First-principles data

| Crystal | Space group | Case | Method | Remark | E_f [eV] |
|---|---|---|---|---|---|
| K2IrO4 | No. 12 | neutral missing O atom (next to 1 Ir), 28-atom cell, chemical potentials of the pure elements | MACE-MPA-0 (machine-learned potential) | - | 1.8 |
| Y4AuGaO | P21/m | neutral Au vacancy, 28-atom cell, from the pure elements | r²SCAN+SOC | doubtful: it includes the strain energy of another functional's geometry | 3.3 |
| PdAu6Cu | P4/mmm | neutral Au vacancy (next to 8 Au and 4 Cu), 32-atom cell, from the pure elements | MACE-MPA-0 (machine-learned potential) | - | 0.6 |
| IrRhCoAl3 | No. 25 | neutral missing Ir atom (next to 8 Al, 2 Co and 4 Ir), 48-atom cell, chemical potentials of the pure elements | DFT-PBEsol | - | 1.5 |
| Sr4HfO6 | No. 167 | neutral missing Hf atom, 44-atom cell, chemical potentials of the pure elements | DFT-PBEsol | - | 14.3 |
| HfTi2AlN | No. 63 | neutral interstitial B, 30-atom cell, chemical potentials of the pure elements | DFT-PBEsol | - | 0.7 |
| Ti3Ir2CuGaAl2 | No. 38 | neutral Ga on the Al site, 27-atom cell, chemical potentials of the pure elements | DFT-r2SCAN | - | 0.1 |
| NbCo4Ag | No. 216 | neutral Nb on the Co site, 24-atom cell, chemical potentials of the pure elements | DFT-PBEsol | - | 0.7 |
| ZrPd14Bi | No. 123 | neutral missing Pd atom (site 3 of 5), 32-atom cell, chemical potentials of the pure elements | DFT-r2SCAN | - | 1.6 |
| Al5NAs4 | Cm | neutral As-on-Al antisite (site 2 of 5), 50-atom cell, from the pure elements | MS1 | doubtful: it includes the strain energy of another functional's geometry | 2.7 |
| Cu2MoSe4 | No. 121 | neutral missing Cu atom, 35-atom cell, chemical potentials of the pure elements | DFT-HSE06 | doubtful: it includes the strain energy of another functional's geometry | 1.8 |
| LaScO3 | No. 11 | neutral Sc on the La site, 30-atom cell, chemical potentials of the pure elements | DFT-PBEsol | - | 1.0 |
| TiCrC | R3m | neutral Cr interstitial, 36-atom cell, from the pure elements | r²SCAN+rVV10 | - | 3.1 |
| ordered Sn0.1875Ge0.8125 | No. 8 | neutral missing Ge atom (site 7 of 13), 48-atom simulation cell, Sn-rich chemical potentials | DFT (LDA) | doubtful: it includes the strain energy of another functional's geometry | 2.6 |
| TaW3S7Se | No. 8 | neutral interstitial W, 24-atom cell, chemical potentials of the pure elements | HSE06+D3(BJ) | doubtful: it includes the strain energy of another functional's geometry | 1.1 |
| Zr3PdZn2 | No. 123 | neutral missing Pd atom, 24-atom cell, chemical potentials of the pure elements | DFT-HSE06 | doubtful: it includes the strain energy of another functional's geometry | 2.5 |